Computed values

In2AlGaS2Se2 (Pm)
functional: HSE06+D3
highest zone-centre vibration of the computed cell: 396.1 cm⁻¹
energy of mixing from InGaSSe and InAlSSe in the Pm structure: 4.260 meV/atom

GaIn3As2PSb (Pm)
functional: BEEF-vdW
highest zone-centre vibration of the computed cell: 279.9 cm⁻¹

Ca2Nb2O7 (calcium pyroniobate) (Cmc21)
functional: DFT-PBEsol
bulk modulus: 110 GPa

Ta3NbW2 (P4/mmm)
functional: MS-PBEl
computed band gap: 0.00 eV